Task: estimate the vdW-DF-cx result for Ba2HfZrF12 (space group C222) (remark: doubtful: it relaxed to a cell whose proportions differ from the given one's by over 8%).
Answer: formation energy -4.20 eV/atom

Q: What does DFT-HSE06 give for a (10-11)-oriented surface of Na2P2Th (space group P-3m1, #164) (10.1 Å thick film)?
A: The mean distance to the nearest neighbour is 2.837 Å, the distance between the film's outermost nuclei is 9.162 Å and the shortest distance between two atoms is 2.801 Å.